- Pd2In3 (space group P-3m1), +1.2% uniaxial strain along [0001]: optB88-vdW calculated bandgap 0.00 eV
- HZO (space group C2/m): HISS calculated bandgap 6.65 eV
- NaLiSe (space group P4/nmm): r²SCAN calculated bandgap 3.25 eV
- YAg5 (space group F-43m): HISS calculated bandgap 0.00 eV
- In2Se2S (space group Cm): r2SCAN+rVV10 calculated bandgap 1.23 eV
- SrMgAl4 (space group P6/mmm), under uniaxial strain of -1% in the [11-20] direction: HISS calculated bandgap 0.00 eV
- Fr4Na4Te3Se (space group I4mm), under uniaxial strain of +1% in the [110] direction: HISS calculated bandgap 2.71 eV
- zinc-blende beryllium sulphide (space group F-43m), +1.5% (110) biaxial strain, out-of-plane dimension fixed: WC calculated bandgap 2.95 eV [measured: unstrained BeS (F-43m): band gap 5.5 eV]
- HfRh6Ga (space group P4/mmm): HSE03 calculated bandgap 0.00 eV
- Cu2GaAlOSe3 (space group P1): GW (G0W0@HSE06) calculated bandgap 1.33 eV
- ZrTiGe2O8 (space group Immm): B1WC calculated bandgap 2.84 eV
- InSbSeTe2 (space group C2/m), under uniaxial strain of +1% in the [010] direction: rVV10 calculated bandgap 0.00 eV